Formula & Space group & Method & Result \\
\hline
tetragonal KCu6Sn2 & P4/mmm & r2SCAN & density 6.67 g/cm³; energy above competing phases 93 meV/atom; cohesive energy 3.41 eV/atom; states at Fermi level 0.49 per eV per atom \\
PCl4 & P21 & r2SCAN+rVV10 & magnetic moment 0.00 μB per atom \\
cubic RbBeF3 & Pm-3m & r2SCAN & centre of the filled Rb p states -5.64 eV; height of the F p band's lower edge above the Rb p band's upper edge -1.26 eV \\
K2Ba2W3O12 & P1 & PBEsol & volume 20.3 Å³ per atom \\
Cs2YbCl4 & I4/mmm & r2SCAN & magnetic moment 0.00 μB per atom \\
orthorhombic Sr2RhAs & Cmcm & HSE06 & calculated band gap 0.00 eV \\
monoclinic NaCrTc2O6 & Cm & HSE06 & volume 13.5 Å³ per atom \\
NaCoS2 & Fd-3m & r2SCAN & formation energy -0.78 eV per atom \\